Calculated properties

bare Cu(111) surface, pivalic acid adsorbed, 0.88 nm² cell
functional: transition-state theory on rev-vdW-DF2//r2SCAN+rVV10
remark: this method missed its lab check on desorption
Arrhenius activation energy for molecular desorption (250 °C): 0.51 eV
log10 of the molecular desorption rate constant in s⁻¹ at 150 °C: 10.8
log10 of the molecular desorption rate constant in s⁻¹ at 250 °C: 12.0
log10 of the molecular desorption rate constant in s⁻¹ at 350 °C: 12.7